{"compound": "hydroxylated α-Al2O3(0001), with 15.3 bridging OH per nm²", "system": "Al atom (bonded to 3 Br, and to 3 O of the surface) of intact adsorbed AlBr3, coverage 0.73 per nm²", "method": "r2SCAN ΔSCF on r2SCAN+rVV10 geometries", "remark": "its lab check passed, but had no case like this", "ΔEB(Al 2p3/2) relative to the substrate line [eV]": 1.26, "Al 2p3/2 BE shift from the substrate line (initial-state part only) [eV]": 1.50, "Al 2p3/2 final-state shift vs. the substrate line [eV]": -0.24}